Calculated properties

| crystal | space group | system | theory | remark | result | lab value |
|---|---|---|---|---|---|---|
| YGaN2 | R-3m | - | PBE | - | volume 12 Å³ per atom | - |
| Sn4ZnSe5 | I4/mmm | - | MACE-MPA-0 (machine-learned potential) | - | volume 28 Å³ per atom | - |
| WSiC2 | P-4m2 | - | MACE-MPA-0 (machine-learned potential) | - | bulk modulus 199 GPa | - |
| ordered Sc0.5In0.5N | P4/mmm | - | r²SCAN+rVV10 | doubtful | hole mass (harmonic mean over directions) 0.529 m_e | - |
| TiZrS4 | P-3m1 | +1.2% biaxial strain in the (0001) plane | CHGNet 0.3.0+D3(BJ) (machine-learned potential) | - | energy relative to the unstrained cell 1.569 meV/atom; mean in-plane stress, positive in tension 1.218 GPa | - |
| matlockite-type SrFCl | P4/nmm | - | PBEsol | - | lowest optical phonon at the zone centre (negative if imaginary) 104.2 cm⁻¹ | - |
| HgPtAs | P4/nmm | at 1.5 GPa | PBE+SOC | - | computed band gap 0.0 eV | - |
| Mn2FeNi3 | Pmmm | - | PBEsol | - | longest distance from Fe to its first shell of neighbours 2.628 Å | - |
| ordered Ga0.5Al0.5N | C2/m | - | PBEsol | - | volume 10 Å³ per atom | - |
| zinc-blende ZnSe | F-43m | - | PBEsol+D3(BJ)+SOC | - | bulk modulus 70 GPa | bulk modulus = 62 GPa (zincblende, ultrasonic) |
| SrPbCrNbO6 | F-43m | -2.25% biaxial strain in the (001) plane, other dimensions held | PBE | - | net magnetic moment 0.3 μB per atom | - |
| Bi | P4/nmm | at a pressure of 1.5 GPa | optB88-vdW | - | density of states within about 0.2 eV of the Fermi level 0.583 states/eV per atom | - |